Computed values

Task: estimate the r2SCAN+rVV10 result for hexagonal CsAs₄O₆I [P6/mmm] (at 600 K).
Answer: lattice thermal conductivity (a) 3.7 W/(m K), lattice thermal conductivity (b) 3.7 W/(m K) and lattice thermal conductivity (c) 0.65 W/(m K)

Q: What does r²SCAN give for monoclinic Sr₂CaAl₂P₄ [C2/m] (at 300 K)?
A: The lattice thermal conductivity is 3.9 W/(m K), the isotopically pure lattice thermal conductivity is 3.9 W/(m K), the lattice thermal conductivity in 100 nm grains is 2.8 W/(m K), the lattice thermal diffusivity is 2.4 mm²/s, the isochoric heat capacity is 1.60 MJ/(m³ K) and the heat capacity weighted anharmonic linewidth percent of frequency is 1.4.

Q: What does r²SCAN give for Pd2Al [Pnma] (at 300 K) (remark: metallic, and in good metals electrons carry most of the heat; the lattice part leaves out scattering by electrons, so may be too high)?
A: The lattice thermal conductivity (a) is 3.2 W/(m K), the lattice thermal conductivity (b) is 3.8 W/(m K) and the lattice thermal conductivity (c) is 3.4 W/(m K).

Q: What does r2SCAN+rVV10 give for monoclinic Rb₂PbTh₂Te₆ [C2/m] (at 300 K)?
A: The lattice thermal conductivity (a) is 1.2 W/(m K), the lattice thermal conductivity (b) is 0.99 W/(m K) and the lattice thermal conductivity (c) is 0.61 W/(m K).